DFT results

lanthanum scandate (LaScO3) (P-6m2, No. 187); DFT (PBE); elastic stiffness coefficient c13 42.22 GPa; elastic stiffness coefficient c33 337.1 GPa; elastic stiffness coefficient c44 14.51 GPa; Poisson's ratio (Hill) 0.365; aggregate compressional wave velocity VP 6.115 km/s; polycrystalline shear wave velocity 2.818 km/s
AgAl3 (I4/mmm, No. 139); DFT (PBEsol); elastic stiffness coefficient c13 54.96 GPa; elastic stiffness coefficient c33 165.9 GPa; elastic stiffness coefficient c44 16.12 GPa; Poisson's ratio (Hill) 0.371; aggregate compressional wave velocity VP 5.140 km/s; polycrystalline shear wave velocity 2.326 km/s
CsSnAs (P63mc, No. 186); PBEsol+D3(BJ); elastic stiffness coefficient c13 19.59 GPa; elastic stiffness coefficient c33 53.44 GPa; elastic stiffness coefficient c44 22.66 GPa; Poisson's ratio (Hill) 0.255; aggregate compressional wave velocity VP 3.179 km/s; polycrystalline shear wave velocity 1.823 km/s
D022 TaNi3; DFT (PBEsol); elastic stiffness coefficient c13 186.6 GPa; elastic stiffness coefficient c33 356.2 GPa; elastic stiffness coefficient c44 133.3 GPa; Poisson's ratio (Hill) 0.314; aggregate compressional wave velocity VP 5.550 km/s; polycrystalline shear wave velocity 2.888 km/s
HfMoN2 (P-6m2); DFT (PBEsol); elastic stiffness coefficient c13 227.2 GPa; elastic stiffness coefficient c33 487.0 GPa; elastic stiffness coefficient c44 121.0 GPa; polarization-averaged intraband plasma energy 3.996 eV; ħω_p,ab 4.186 eV; Drude plasma energy ħω_p along the c axis 3.588 eV
Zn3STe2 (I-4m2, No. 119); DFT (PBE); elastic stiffness coefficient c13 38.70 GPa; elastic stiffness coefficient c33 66.85 GPa; elastic stiffness coefficient c44 30.27 GPa; Poisson's ratio (Hill) 0.293; aggregate compressional wave velocity VP 4.019 km/s; polycrystalline shear wave velocity 2.173 km/s
IrCuAl2 (P4/mmm, No. 123); DFT (PBEsol); elastic stiffness coefficient c13 158.5 GPa; elastic stiffness coefficient c33 278.5 GPa; elastic stiffness coefficient c44 119.0 GPa; polarization-averaged intraband plasma energy 6.314 eV; ħω_p,ab 6.853 eV; Drude plasma energy ħω_p along the c axis 5.069 eV
gamma-titanium aluminide (P4/mmm, No. 123); DFT (PBEsol); elastic stiffness coefficient c13 91.48 GPa; elastic stiffness coefficient c33 176.9 GPa; elastic stiffness coefficient c44 121.0 GPa; Poisson's ratio (Hill) 0.248; aggregate compressional wave velocity VP 7.440 km/s; polycrystalline shear wave velocity 4.306 km/s; vs experiment: TiAl (γ, P4/mmm): Poisson's ratio 0.238